When the neutral carbon vacancy (VC) in RuC₂ [Pmmn] (simulation box of 24 atoms) is calculated with DFT (r2SCAN), the mean outward shift of the defect site's first shell of neighbours is 0.047 Å and the largest shift of a host atom is 1.105 Å.
When a neutral Ta-on-Zr antisite in ZrTaN2 [P-6m2] (36-atom cell) is calculated with DFT-PBEsol, the mean outward shift of the defect site's first shell of neighbours is -0.046 Å and the largest shift of a host atom is 0.049 Å.
When the neutral oxygen vacancy (VO) in anatase hafnium oxide [I4₁/amd] (simulation box of 30 atoms) is calculated with DFT-PBE, the mean outward shift of the defect site's first shell of neighbours is -0.010 Å and the largest shift of a host atom is 0.040 Å.
When the neutral cobalt vacancy (VCo) in CoFeSi₄ [R3̄m] (simulation box of 24 atoms) is calculated with DFT-PBE, the mean outward shift of the defect site's first shell of neighbours is 0.017 Å and the largest shift of a host atom is 0.072 Å.
We ran DFT-PBE on a neutral Al vacancy (site 2 of 2) in GaAl2Sb3 [P3m1] (24-atom cell) and found that its mean outward shift of the defect site's first shell of neighbours is -0.234 Å and its largest shift of a host atom is 0.287 Å.
We ran DFT (r2SCAN) on the neutral palladium vacancy (VPd) (14-fold site) in Pd₃Al₂ [I4/mmm] (simulation box of 25 atoms) and found that its mean outward shift of the defect site's first shell of neighbours is -0.021 Å and its largest shift of a host atom is 0.070 Å.
We ran DFT-PBEsol on a neutral indium-on-antimony antisite defect (InSb) in InCuNi₂Sb [P3m1] (simulation box of 30 atoms) and found that its mean outward shift of the defect site's first shell of neighbours is 0.019 Å and its largest shift of a host atom is 0.081 Å.
When a neutral tellurium-on-selenium antisite defect (TeSe) (next to 6 Sb) in ScSbSe₂Te [R3m] (simulation box of 30 atoms) is calculated with PBE+D3(BJ), the mean outward shift of the defect site's first shell of neighbours is 0.086 Å and the largest shift of a host atom is 0.090 Å.
We ran DFT (LDA) on the neutral barium vacancy (VBa) (8-fold site) in Ba₃GeO₅ [I4/mcm] (simulation box of 36 atoms) and found that its mean outward shift of the defect site's first shell of neighbours is 0.144 Å and its largest shift of a host atom is 0.209 Å.
We ran DFT-PBEsol on the neutral nitrogen vacancy (VN) (site 2 of 6) in Al₂GaN₃ [Cm] (simulation box of 36 atoms) and found that its mean outward shift of the defect site's first shell of neighbours is -0.014 Å and its largest shift of a host atom is 0.066 Å.
When a neutral gallium-on-arsenic antisite defect (GaAs) (next to 2 Ga and 2 In) in GaIn₂As₃ [Cm] (30-atom simulation cell, -1% equibiaxial strain parallel to (001)) is calculated with DFT-PBE, the mean outward shift of the defect site's first shell of neighbours is -0.010 Å and the largest shift of a host atom is 0.072 Å.
We ran DFT-PBEsol on the neutral silicon vacancy (VSi) (next to 2 Ge, 3 Si and 5 W) in ordered WGe₀.₅Si₁.₅ [Cmmm] (simulation box of 24 atoms) and found that its mean outward shift of the defect site's first shell of neighbours is -0.033 Å and its largest shift of a host atom is 0.165 Å.
When a neutral tin-on-vanadium antisite defect (Sn_V) in SnVSe₄ [P2/m] (simulation box of 24 atoms) is calculated with PBE+D3(BJ), the mean outward shift of the defect site's first shell of neighbours is 0.189 Å and the largest shift of a host atom is 0.257 Å.
When a neutral C-on-N antisite in Ti2CN [R-3m] (28-atom cell) is calculated with DFT-PBE, the mean outward shift of the defect site's first shell of neighbours is -0.007 Å and the largest shift of a host atom is 0.012 Å.
When the neutral antimony vacancy (VSb) in ordered InSb₀.₇₅As₀.₂₅ [P4̄3m] (simulation box of 32 atoms) is calculated with DFT-PBE, the mean outward shift of the defect site's first shell of neighbours is -0.351 Å and the largest shift of a host atom is 0.376 Å.
We ran DFT (r2SCAN) on the neutral aluminum vacancy (VAl) in cubic Laves phase Al₂Sr (simulation box of 48 atoms) and found that its mean outward shift of the defect site's first shell of neighbours is 0.116 Å and its largest shift of a host atom is 0.136 Å.
When the neutral silicon vacancy (VSi) (next to 2 Pt, 4 Si and 4 Zr) in PtZrSi₂ [Pmc2₁] (simulation box of 32 atoms) is calculated with DFT-PBEsol, the mean outward shift of the defect site's first shell of neighbours is -0.024 Å and the largest shift of a host atom is 0.090 Å.
We ran DFT-PBEsol on a neutral silicon-on-germanium antisite defect (SiGe) in GeSi₂N₄ [Cc] (simulation box of 28 atoms) and found that its mean outward shift of the defect site's first shell of neighbours is -0.086 Å and its largest shift of a host atom is 0.091 Å.
When a neutral tantalum-on-niobium antisite defect (TaNb) in Nb₂TaN₃ [R32] (24-atom simulation cell, -1% equibiaxial strain parallel to (0001)) is calculated with DFT-PBEsol, the mean outward shift of the defect site's first shell of neighbours is -0.007 Å and the largest shift of a host atom is 0.008 Å.
We ran DFT (r2SCAN) on the neutral sodium vacancy (VNa) (11-fold site) in hexagonal sodium antimonide [P6₃/mmc] (simulation box of 24 atoms) and found that its mean outward shift of the defect site's first shell of neighbours is -0.111 Å and its largest shift of a host atom is 0.312 Å.
We ran DFT (r2SCAN) on the neutral palladium vacancy (VPd) (site 1 of 3) in vysotskite (palladium sulfide) (simulation box of 32 atoms) and found that its mean outward shift of the defect site's first shell of neighbours is 0.012 Å and its largest shift of a host atom is 0.103 Å.
We ran DFT-PBE on the neutral cadmium vacancy (VCd) (next to 1 Se and 3 Te) in ordered CdS₀.₁₂₅Se₀.₁₂₅Te₀.₇₅ [Pmm2] (simulation box of 32 atoms) and found that its mean outward shift of the defect site's first shell of neighbours is -0.228 Å and its largest shift of a host atom is 0.284 Å.
We ran DFT-PBEsol on a neutral lead-on-tellurium antisite defect (PbTe) (next to 6 Pb) in CdPb₃Te₄ [R3̄m] (simulation box of 32 atoms) and found that its mean outward shift of the defect site's first shell of neighbours is -0.043 Å and its largest shift of a host atom is 0.051 Å.
We ran DFT-PBE on a neutral W vacancy in NbW [Cmmm] (32-atom cell) and found that its mean outward shift of the defect site's first shell of neighbours is -0.040 Å and its largest shift of a host atom is 0.084 Å.
When a neutral tungsten-on-vanadium antisite defect (W_V) in W₂VN₃ [P6̄m2] (simulation box of 24 atoms) is calculated with DFT-PBEsol, the mean outward shift of the defect site's first shell of neighbours is 0.021 Å and the largest shift of a host atom is 0.033 Å.
When the neutral indium vacancy (VIn) (site 2 of 2) in AlGa₃In₂Sb₆ [P3m1] (simulation box of 36 atoms) is calculated with DFT (LDA), the mean outward shift of the defect site's first shell of neighbours is -0.485 Å and the largest shift of a host atom is 0.515 Å.
We ran DFT-PBEsol on a neutral yttrium-on-niobium antisite defect (YNb) in yttrium niobate [P2/c] (simulation box of 24 atoms) and found that its mean outward shift of the defect site's first shell of neighbours is 0.247 Å and its largest shift of a host atom is 0.348 Å.
We ran DFT (r2SCAN) on the neutral zinc vacancy (VZn) (site 1 of 2) in ordered Mg₀.₂₅Zn₀.₇₅F₂ [Immm] (simulation box of 36 atoms) and found that its mean outward shift of the defect site's first shell of neighbours is 0.127 Å and its largest shift of a host atom is 0.165 Å.
We ran PBE+D3(BJ) on a neutral Te-on-Sb antisite (site 2 of 5) in BiSb5Se3Te6 [P1] (30-atom cell) and found that its mean outward shift of the defect site's first shell of neighbours is 0.022 Å and its largest shift of a host atom is 0.142 Å.
When the neutral sulfur vacancy (VS) in ordered W₀.₅Mo₀.₅STe [P6̄m2] (simulation box of 24 atoms) is calculated with PBE+D3(BJ), the mean outward shift of the defect site's first shell of neighbours is -0.019 Å and the largest shift of a host atom is 0.039 Å.
When the neutral germanium vacancy (VGe) (site 6 of 8) in Ge₄Si₃ [R3m] (simulation box of 42 atoms) is calculated with DFT-PBEsol, the mean outward shift of the defect site's first shell of neighbours is -0.452 Å and the largest shift of a host atom is 0.486 Å.
We ran DFT (LDA) on the neutral silicon vacancy (VSi) in bridgmanite (magnesium metasilicate) [Pnma] (simulation box of 40 atoms) and found that its mean outward shift of the defect site's first shell of neighbours is 0.153 Å and its largest shift of a host atom is 0.297 Å.